Compound & Space group & Case & Method & Result & expt. \\
\hline
SrB4O7 & Pmn21 & - & r²SCAN & magnetic moment 0.0 μB per atom & - \\
AuZnAl intermetallic & F4̄3m, #216 & - & r2SCAN, for the best-conducting or the mean polarisation & energy of the lowest plasmon for the best-conducting or the mean polarisation 3.00 eV & - \\
SrCdGe₂O₆ & R3, #146 & - & r2SCAN, averaged at 300 K & mean hole mass 3.93 mₑ & - \\
SrPb(CO₃)₂ & R3m, #160 & - & GGA-PBEsol & volume 13 Å³ per atom & - \\
cesium silver bromide (Cs₂Ag₃Br₇) & Pm, #6 & - & r2SCAN+rVV10 & magnetic moment 0.0 μB per atom & - \\
LaOI & P4/nmm, #129 & - & r2SCAN+D4 & lowest optical vibration at Γ 61 cm⁻¹; highest vibration at Γ, with the longitudinal shift 522 cm⁻¹; least principal static permittivity 6.40 & - \\
InB₆C₂H₁₂ & C2/m, #12 & - & a learned potential, harmonic, on a structure that the potential relaxed and DFT didn't & lowest optical phonon at Γ (negative if imaginary) by a learned potential -99 cm⁻¹; highest phonon at Γ without the LO shift by a learned potential 3174 cm⁻¹; lowest phonon among the waves that double the cell (negative if imaginary) by a learned potential -89 cm⁻¹; most imaginary phonon (negative, or 0 if there is none) by a learned potential -99 cm⁻¹; top of the phonon spectrum by a learned potential 3175 cm⁻¹ & - \\
cesium platinum germanide (Cs₂PtGe) & Cmcm, #63 & - & r2SCAN+rVV10 & volume 49 Å³ per atom & - \\
YScCF2 & P3m1 & - & HSE & theoretical band gap 2.0 eV & - \\
Lu4GeC2Sb & P-6m2 & - & r2SCAN+rVV10, from the Fermi surface & mean plasma frequency 4.84 eV & - \\
Hg3Ga2Te5Br2 & P1 & - & r2SCAN+rVV10 & magnetic moment 0.0 μB per atom & - \\
Sn₂ClF₃ & P2₁3, #198 & - & r2SCAN with independent particles and HSE06's gap & electronic permittivity by independent particles 3.77; Abbe number 19.0; spread of the onset of absorption between polarisations 0.00 eV; limiting solar efficiency of a film 500 nm thick 0.0 %; absorption coefficient at 589 nm 0.00 per μm & - \\
PaPS & Pca21 & - & r²SCAN & density 6.94 g/cm³; energy above competing phases 127 meV/atom; cohesive energy 5.65 eV/atom & - \\
PbP & Fm-3m & - & r²SCAN & magnetic moment 0.0 μB per atom & - \\
Ba₃Au₂ intermetallic & P4/mbm, #127 & - & PBEsol with the coupling to phonons & Sommerfeld coefficient γ 6.52 mJ/(mol K²) & - \\
Nb₆PtCd intermetallic & Pm3̄, #200 & - & r²SCAN & magnetic moment 0.0 μB per atom & - \\
Ti3Al2C4 & R-3m & - & r²SCAN & magnetic moment 0.0 μB per atom & - \\
lutetium silver cadmium selenide (LuAgCdSe₃) & Imm2, #44 & - & DD-r2SCANH with spin-orbit coupling & theoretical band gap 1.5 eV & - \\
PdAsS & Pca2₁, #29 & wavelength: 633, thickness: 10 & GGA-PBEsol & chroma C* 3; share of sunlight that a flat surface absorbs 49 %; share of daylight that a film 10 nm thick passes 27 %; width of the hyperbolic range of photon energy 0.00 eV & - \\
yttrium antimonide (YSb) & P6₃/mmc, #194 & - & r²SCAN & density 5.75 g/cm³; states at Fermi level 0.098 per eV per atom & YSb (cubic, Fm-3m): density = 5.97 g/cm³ \\
gallium aluminum selenide (GaAlSe₂) & R3m, #160 & - & optB88-vdW & formation energy -0.7 eV per atom & - \\
Ca₃NH₃ & Pm3̄m, #221 & - & r²SCAN & formation energy -0.8 eV per atom & - \\
LuIr intermetallic & Cmcm, #63 & spin-restricted & r2SCAN+rVV10 & formation energy -0.8 eV per atom & LuIr (Pm-3m): formation enthalpy = -171 kJ/mol (298 K, high temperature calorimetry) \\
M'-LuTaO4 & P2/c & temperature: 300 & Boltzmann equation in PET-MAD, on a structure that the potential relaxed and DFT didn't & mean lattice thermal conductivity at 300 K by the Boltzmann equation in a learned potential 5.60 W/(m K); lattice thermal conductivity in its best direction at 300 K by the Boltzmann equation in a learned potential 7.16 W/(m K); lattice thermal conductivity in its worst direction at 300 K by the Boltzmann equation in a learned potential 3.35 W/(m K); ratio of the best direction's lattice thermal conductivity to the worst's at 300 K by the Boltzmann equation in a learned potential 2.14; mean lattice thermal conductivity with one isotope of each element at 300 K by the Boltzmann equation in a learned potential 5.60 W/(m K); mean width of the phonons, as a share of their frequency, at 300 K by the Boltzmann equation in a learned potential 2.2 % & - \\